Calculated properties

When MgCdZnSe3 (space group P6_3mc) (at 3 GPa) is calculated with r2SCAN meta-GGA, the directional harmonic mean hole mass ⟨1/mh*⟩⁻¹ is 0.514 m0 and the median photon energy of the optical transitions is 6.170 eV. We ran r2SCAN meta-GGA on Cr (space group Im-3m) (+1% biaxial strain in the (001) plane, other dimensions held) (remark: doubtful: two programs disagree under PBEsol) and found that its energy relative to the unstrained structure is 4.744 meV/atom. We ran r2SCAN meta-GGA on Mg2HfIn (space group P4/mmm) and found that its density of states N(E) averaged over approximately EF ± 0.2 eV is 0.406 states/eV per atom and its mean magnitude of the group velocity on the Fermi surface is 5.566 10⁵ m/s. When Mn5ZnGa4 (space group P4/mmm) is calculated with DFT (PBEsol), the magnetic moment is 1.23 μB per atom.